Crystal	Symmetry	System	Theory	Computed minimum direct energy gap [eV]
N3Cl	Cmc21	at 2 GPa	HISS	4.387
In3AlSb2As2	C2	-	HSE06 hybrid DFT	0.764